We ran PBEsol on a single Cl adatom on graphene (remark: the same calculation in r2SCAN+rVV10 missed its lab check on barriers) and found that its adatom migration barrier for hopping in the most favorable direction is 0.013 eV.
We ran RPBE on Ir/Cu(111) (single adatom, 1.5% biaxial compression) (remark: not checked against measurements) and found that its adatom migration barrier for hopping in the most favorable direction is 0.089 eV.
We ran RPBE on a single Cu adatom on Ru(0001) with a quarter monolayer of O (remark: not checked against measurements; the added element's arrangement is assumed) and found that its adatom migration barrier for hopping in the most favorable direction is 0.291 eV.
We ran r²SCAN+rVV10 on a single W adatom on W(110) with 3% in-plane biaxial compression (remark: not checked against measurements) and found that its adatom migration barrier for hopping in the most favorable direction is 0.946 eV.
When a Ru adatom on Hf(0001) is calculated with PBEsol (remark: the same calculation in r2SCAN+rVV10 missed its lab check on barriers), the adatom migration barrier for hopping in the most favorable direction is 0.381 eV.
When a single Cl adatom on bare β-Mo2N(001) is calculated with r²SCAN+rVV10 (remark: this method missed its lab check on barriers; the slab's magnetism may be an artefact), the adatom migration barrier for hopping in the most favorable direction is 0.209 eV and the adatom migration barrier for hopping in the second most favorable direction is 0.258 eV.
When a lone Ir adatom on F/Si(111) with every first-layer Si atom bearing one F is calculated with r²SCAN+rVV10 (remark: this method missed its lab check on barriers; it lies within the top layers, so is no ordinary adatom; may depend on the cell and k-mesh; an idealized termination), the adatom migration barrier for hopping in the most favorable direction is 2.038 eV.
We ran r²SCAN+rVV10 on a single Al adatom on bare GaN(10-10) (remark: this method missed its lab check on barriers; the search for paths was incomplete; a saddle lies slightly off the traced path) and found that its adatom migration barrier for hopping in the most favorable direction is 0.286 eV.
We ran RPBE on a single Ru adatom on two layers of pseudomorphic W on Ta(110) (remark: not checked against measurements; the added element's arrangement is assumed) and found that its adatom migration barrier for hopping in the most favorable direction is 0.788 eV.
When a single Ru adatom on Ir(100) is calculated with PBEsol (remark: the same calculation in r2SCAN+rVV10 missed its lab check on barriers), the adatom migration barrier for hopping in the most favorable direction is 1.165 eV and the activation energy for adatom exchange with a surface atom is 0.933 eV.
We ran PBEsol on a single Ru adatom on Pt(100) (remark: the same calculation in r2SCAN+rVV10 missed its lab check on barriers) and found that its adatom migration barrier for hopping in the most favorable direction is 1.321 eV and its activation energy for adatom exchange with a surface atom is 0.302 eV.
We ran PBEsol on a Zr adatom on Mo(110) (remark: the same calculation in r2SCAN+rVV10 missed its lab check on barriers) and found that its adatom migration barrier for hopping in the most favorable direction is 0.287 eV.
We ran r²SCAN+rVV10 on a single Ru adatom on Co(0001) with Ni in a quarter of its top layer (remark: not checked against measurements; the added element's arrangement is assumed) and found that its adatom migration barrier for hopping in the most favorable direction is 0.140 eV.
We ran rev-vdW-DF2 on a single Rh adatom on bare CoSi2(111), ending in a Si-Co-Si trilayer (remark: the same calculation in r2SCAN+rVV10 missed its lab check on barriers) and found that its adatom migration barrier for hopping in the most favorable direction is 1.776 eV.
When a single Rh adatom on one layer of pseudomorphic Ru on Rh(111) is calculated with r²SCAN+rVV10 (remark: not checked against measurements; the program warned about an electronic state; the slab's magnetism may be an artefact; the added element's arrangement is assumed), the adatom migration barrier for hopping in the most favorable direction is 0.377 eV.
When a single N adatom on Ti(0001) is calculated with PBEsol (remark: the same calculation in r2SCAN+rVV10 missed its lab check on barriers; the program warned about an electronic state), the adatom migration barrier for hopping in the most favorable direction is 0.475 eV.